Calculated properties

| Crystal | Space group | Method | Remark | Mixing energy relative to Sr₃P₂ and Sr₃As₂ in the P3̄m1 structure [meV atom⁻¹] |
|---|---|---|---|---|
| Sr₃AsP | P3m1 | N12 | doubtful: it includes the strain energy of another functional's geometry | 5.007 |